SevenNet-0 (machine-learned potential) run on CdInAlS4, two-dimensional structure finished: formation energy from the elements = -0.70 eV per atom
PET-OMat-S (machine-learned potential) run on AlSb [#205] finished: lowest Γ-point phonon frequency excluding acoustic modes (imaginary reported as negative) = 43.38 cm^-1
PBE+D3(BJ) run on WSTe [#186] finished: single-crystal elastic constant C33 = 80.99 GPa, single-crystal elastic constant C44 = 28.61 GPa
PBE+D3(BJ) run on Se [#12] finished: ΔE relative to P3221 = 98.47 meV atom⁻¹
GLLB-SC run on ordered Mg0.5Hg0.5Se [#160] finished: calculated direct band gap = 1.068 eV
DFT (PBE) run on Ti2TaNbSi2Ge2 [#25], -1% biaxial strain in the (010) plane finished: V/N = 15.7 Å³/atom
PET-OMat-S (machine-learned potential) run on Ni2AgCu [#225] finished: formation energy from the elements = 0.24 eV per atom
DFT (PBE) run on ordered W0.5Mo0.5O3 [#4], +1.5% uniaxial strain along [010] (remark: doubtful) finished: V/N = 14.5 Å³/atom